Q: What does PET-MAD-S 1.6+D3(BJ) (machine-learned potential) give for the (100) surface of Li2SrSnSe4 (#121) (7.0 Å thick layer)?
A: The surface energy is 0.43 J/m².

Task: estimate the DFT-PBEsol result for the (11-20) surface of Ba2Pd6AlSb (#166) (6.8 Å thick layer) (remark: doubtful: the cells may differ in a second way, such as a distortion that only some of them made, so their differences needn't come from the stated change).
Answer: surface energy 0.86 J/m²

Task: estimate the DFT-r2SCAN result for the (110) surface of BaSrIn (#216) (8.6 Å thick layer).
Answer: surface energy 0.45 J/m²

Q: What does DFT-PBEsol give for the (100) surface of TaPd3 (#59) (6.8 Å thick layer)?
A: The surface energy is 2.05 J/m².

Task: estimate the r2SCAN+rVV10 result for the (100) surface of KAgF3 (#62) (6.2 Å thick layer).
Answer: surface energy 0.38 J/m²

Q: What does DFT-r2SCAN give for the (100) surface of MgHg4STe4 (#119) (6.8 Å thick layer)?
A: The surface energy is 0.22 J/m².

Q: What does DFT-PBEsol give for the (100) surface of RbBaBr3 (Pmmn) (9.8 Å film)?
A: The surface energy is 0.23 J/m².

Task: estimate the DFT-PBEsol result for the (11-20) surface of PtAuAg2 (#166) (5.6 Å thick layer).
Answer: surface energy 1.51 J/m²

Task: estimate the DFT-PBEsol result for the (10-10) surface of Sr2Zn6Ga3 (#189) (6.7 Å thick layer).
Answer: surface energy 0.82 J/m²

Task: estimate the DFT-HSE06 result for the (10-11) surface of Co2Cu2Al (#166) (6.6 Å thick layer) (remark: doubtful: it includes the strain energy of another functional's geometry).
Answer: surface energy -0.14 J/m²

Task: estimate the PET-OMAD-S (machine-learned potential) result for the (100) surface of Hf2CuGa2 (#127) (6.3 Å thick layer).
Answer: surface energy 2.01 J/m²

Q: What does DFT-PBEsol give for the (001) surface of Fe2Pt4Pd3 (#12) (15.4 Å thick layer)?
A: The surface energy is 2.29 J/m².

Q: What does r2SCAN+rVV10 give for the (110) surface of Co2NiAl3 (#123) (8.0 Å thick layer)?
A: The surface energy is 2.37 J/m².

Q: What does DFT-HSE06 give for the (100) surface of Fr2MoOCl5 (#107) (14.5 Å thick layer)?
A: The surface energy is 0.08 J/m².

Q: What does PET-OMat-S (machine-learned potential) give for the (10-10) surface of TiMoSi (P-62m) (5.9 Å film)?
A: The surface energy is 2.37 J/m².

Q: What does EAM (force field) give for the (100) surface of PdNi4Cu4 (I4/mmm) (7.6 Å film)?
A: The surface energy is 1.75 J/m².